According to DFT (PBE), trigonal CSi3 (P3m1, trigonal) ([0001]–[1-100] shear strain: +5.4%) has a D(E) averaged from about 0.2 eV below to about 0.2 eV above EF of 0.247 states/eV per atom and an average vF of 5.632 10⁵ m/s. At the rSCAN level, SrInVO4 (I4mm) (on the lattice of SrInCrO4) shows a D(E) averaged from about 0.2 eV below to about 0.2 eV above EF of 0.371 states/eV per atom. According to rVV10, orthorhombic Sn2SbBr (Amm2, orthorhombic) (1.5 GPa) has a D(E) averaged from about 0.2 eV below to about 0.2 eV above EF of 0.321 states/eV per atom and an average vF of 5.585 10⁵ m/s. At the PW91 level, orthorhombic Ag3Cu3Sn2 (Pmm2, orthorhombic) (5 GPa) shows a D(E) averaged from about 0.2 eV below to about 0.2 eV above EF of 0.263 states/eV per atom. According to DFT (PBEsol), HgZn2Se3 (Immm) has a D(E) averaged from about 0.2 eV below to about 0.2 eV above EF of 0.371 states/eV per atom. At the DFT-LDA level, CdSnSbCl (Amm2) shows a D(E) averaged from about 0.2 eV below to about 0.2 eV above EF of 0.309 states/eV per atom and an average vF of 7.215 10⁵ m/s. According to LAK, tetragonal WCu (P4/nmm, tetragonal) (+1.6% isotropic strain within the (100) plane) has a D(E) averaged from about 0.2 eV below to about 0.2 eV above EF of 0.525 states/eV per atom, an average vF of 4.073 10⁵ m/s, an E_strained − E_unstrained of 4.302 meV/atom and a mean biaxial stress (tension positive) of 3.539 GPa. According to PW91, rhombohedral CuZn (R-3m, rhombohedral) (+0.75% isotropic strain within the (0001) plane) has a D(E) averaged from about 0.2 eV below to about 0.2 eV above EF of 0.270 states/eV per atom. At the DFT-LDA level, an atomically thin sheet of ReMoTe4 shows a D(E) averaged from about 0.2 eV below to about 0.2 eV above EF of 0.373 states/eV per atom. At the DFT (PBEsol) level, a sheet of ZrVSe3Te shows a D(E) averaged from about 0.2 eV below to about 0.2 eV above EF of 0.560 states/eV per atom, a spin polarisation of the electronic states near the Fermi level of 58.23 % and a largest single-site spin moment (m_max) of 1.125 μB. According to DFT-LDA, trigonal Ga2InN3 (P-3m1, trigonal) (lattice parameters set to Sc2InN3 values) (remark: doubtful) has a D(E) averaged from about 0.2 eV below to about 0.2 eV above EF of 0.076 states/eV per atom. At the DFT (PBE) level, trigonal Sn3Bi2 (P-3m1, trigonal) (remark: doubtful) shows a D(E) averaged from about 0.2 eV below to about 0.2 eV above EF of 0.447 states/eV per atom. At the DFT-LDA level, NiAs-type NiTe (P63/mmc) (-2% uniaxial strain along [0001]) shows a D(E) averaged from about 0.2 eV below to about 0.2 eV above EF of 0.600 states/eV per atom, an E_strained − E_unstrained of 2.994 meV/atom and an applied uniaxial stress (σ > 0 for tension) of -2.758 GPa. At the PBEsol+U level, tetragonal TeO2Se (P4/mmm, tetragonal) (lattice parameters set to WO2Se values) shows a D(E) averaged from about 0.2 eV below to about 0.2 eV above EF of 0.679 states/eV per atom and an average vF of 3.247 10⁵ m/s. At the DFT (PBEsol) level, rhombohedral BiRuO3 (R3c, rhombohedral) shows a D(E) averaged from about 0.2 eV below to about 0.2 eV above EF of 0.617 states/eV per atom, a Hill-averaged shear modulus GH of 62.02 GPa, an E_VRH of 167.6 GPa, an elastic stiffness c11 of 295.1 GPa, an elastic stiffness c12 of 208.3 GPa and an elastic stiffness c13 of 122.8 GPa. According to DFT (PBEsol), FeCoB2 (Pmn21) (-1.5% uniaxial strain along [010]) has a D(E) averaged from about 0.2 eV below to about 0.2 eV above EF of 0.653 states/eV per atom, a spin polarisation of the electronic states near the Fermi level of -72.87 %, a largest single-site spin moment (m_max) of 1.064 μB, an E_strained − E_unstrained of 1.299 meV/atom and an applied uniaxial stress (σ > 0 for tension) of -3.643 GPa.